{"formula": "clean TiN(100) vs. amorphous Si3N4 (4.3 NH2/nm², 4.3 NH/nm²)", "case": "initial uptake of tricarbonyl(2,3-dimethylbutadiene)ruthenium after the inhibitor aniline (100 Pa; a layer with a one-molecule gap in each cell wherever it stays), partial pressure of the precursor: 10 Pa", "xc": "transition-state theory on optB88-vdW//r2SCAN+rVV10 (no better than guessing on published processes)", "remark": "r2SCAN+rVV10 missed its lab check on sticking probabilities; first steps on ideal surfaces, not a film's selectivity; one patch of a glass that a learned potential made; the limits are for a further step that takes 1 s or no time; the slab has a lower form; this approach missed its lab check on selectivity; uptake on TiN(100) is rough", "lower limit of log10 of the uptake rate on TiN(100) over that on Si3N4 (150 °C)": -11.4, "lower limit of log10 of the uptake rate on TiN(100) over that on Si3N4 (250 °C)": -9.6, "lower limit of log10 of the uptake rate on TiN(100) over that on Si3N4 (350 °C)": -8.5, "upper limit of log10 of the uptake rate on TiN(100) over that on Si3N4 (150 °C)": 1.3, "upper limit of log10 of the uptake rate on TiN(100) over that on Si3N4 (250 °C)": 0.6, "upper limit of log10 of the uptake rate on TiN(100) over that on Si3N4 (350 °C)": 0.1}
{"formula": "lone Cu adatom on Cu(100) strained biaxially by +1.5%", "xc": "transition-state theory on r2SCAN+rVV10", "remark": "not checked against measurements", "rate per path of hopping in the easiest direction (25 °C) [s⁻¹]": 29, "rate per path of hopping in the easiest direction (100 °C) [s⁻¹]": 5000, "rate per path of hopping in the easiest direction (250 °C) [s⁻¹]": 1.8e+06, "rate per path of hopping in the easiest direction (400 °C) [s⁻¹]": 4.5e+07}
{"formula": "dissociation of adsorbed CH3CCHC into adsorbed CH2CCHC and H on Ni/Si-terminated NiSi(010) (b < a < c setting)", "xc": "rev-vdW-DF2", "C-H distance in the transition state (breaking bond) [Å]": 1.95, "magnitude of the transition state's imaginary frequency (rigid slab) [cm-1]": 415, "net Bader charge on the adsorbate in the transition state [e]": -2.21, "zero-point correction to the forward barrier [eV]": -0.14}
{"formula": "fluorinated α-Al2O3(0001), with 15.3 bridging F per nm²", "case": "etch step *AlF3 + *O + HF(g) + H2O(g) → *AlF3-F + *O-H + H2O(g) (HF splitting its H-F bond over AlF3 and O, with H2O as the proton's relay), simulation cell of 1.37 nm²", "xc": "transition-state theory on rev-vdW-DF2//r2SCAN+rVV10", "remark": "not checked against measurements; a lower path may exist; a surface atom is also pulled from its site", "log10 of the rate constant of crossing the barrier in s⁻¹ (from the adsorbed state, 25 °C)": -41.5, "log10 of the rate constant of crossing the barrier in s⁻¹ (from the adsorbed state, 250 °C)": -19.3, "log10 of the rate constant of crossing the barrier in s⁻¹ (from the adsorbed state, 600 °C)": -7.6}
{"formula": "α-cristobalite SiO2(101) with 4.9 Q³ silanols/nm²", "case": "surface O atom (bonded to Si, and to Si of the adsorbate; 0.4 Å below the adsorbate-free surface's top heavy atom) beside the adsorbed product of the step O-SiCl3* + H2O → O-SiCl2(OH)* + HCl (earlier: SiCl4 binds at O-H and loses Cl as HCl), areal coverage of 0.61 per square nanometer", "xc": "r2SCAN+rVV10", "remark": "the product may have lower forms", "bond length O-Si [Å]": 1.61, "bond length O-Si (to the adsorbate) [Å]": 1.60}
{"formula": "MoO2Cl2* + Si(CH3)3* → MoO2Cl* + SiCl(CH3)3* on Mo(110)", "xc": "harmonic transition-state theory on RPBE//rev-vdW-DF2", "log10 of the forward rate constant in s⁻¹ (200 °C, per site at unit coverages)": -5.0, "log10 of the forward rate constant in s⁻¹ (300 °C, per site at unit coverages)": -1.5, "log10 of the forward rate constant in s⁻¹ (400 °C, per site at unit coverages)": 0.9, "log10 of the backward rate constant in s⁻¹ (300 °C, per site at unit coverages)": 2.0}
{"formula": "InGaZnO4", "sg": "P2/m", "case": "oxygen-site phosphorus (P_{O}), ordered cations, at the O site with nearest neighbours 3 In + 1 Zn (d_avg = 2.12 Å), spin moment 1 μB in the +6 charge state and 0 μB in the +5 charge state", "xc": "DFT-HSE06", "remark": "it has rearranged away from the named sites; one charge is never the lowest (negative U); an unsure charge correction", "transition level above valence band (+6/+5) [eV]": 0.34, "transition level below conduction band (+6/+5) [eV]": 2.68}
{"formula": "bare TiN(100)", "case": "ordered monolayer of the carboxylic acid C11H5F17O2 (R-COOH → RCOO* + ½ H2, R = 1H,1H,2H,2H-perfluorodecyl)", "xc": "rev-vdW-DF2", "remark": "this kind of calculation missed its lab check", "packing density with the lowest energy per molecule (out of 2.8, 3.2 and 3.74) [molecules/nm²]": 3.20}
{"formula": "WSi2", "sg": "I4/mmm", "case": "Pt_{i} migration", "xc": "DFT-r2SCAN", "remark": "not checked against measurements", "migration barrier (within the (001) plane) [eV]": 3.71, "upper bound on the migration barrier (in all three dimensions) [eV]": 4.14}
{"formula": "β-Si3N4(0001) with 6.0 OH and 6.0 NH per nm²", "case": "bis(cyclopentadienyl)dimethylhafnium adsorbed, 1.50 nm² cell", "xc": "ωB97M-V//r2SCAN+rVV10", "remark": "not checked against measurements; the slab has a lower form", "molecular adsorption energy (negative if bound) [eV]": -0.78}
{"formula": "amorphous In-Zn oxide (In:Zn = 1:1)", "case": "Zn atom (bonded to 4 O; 2.59 Å from the defect) at an O vacancy holding two H (charge 0; as two H on metals; the missing O was bonded to 4 In; nearest metals In at 2.1 Å, In at 2.2 Å, In at 2.2 Å, In at 2.3 Å and Zn at 3.5 Å)", "xc": "DFT-r2SCAN", "remark": "such values missed their lab check; a learned potential made the glass", "quadrupole coupling C_Q of ⁶⁷Zn [MHz]": 23.2, "field-gradient asymmetry η": 0.63}
{"formula": "ferroelectric LiTaO3", "sg": "R3c", "case": "Sb on Ta's site", "xc": "r2SCAN with HSE06 band edges", "highest stable charge [e]": 1, "lowest stable charge [e]": -2}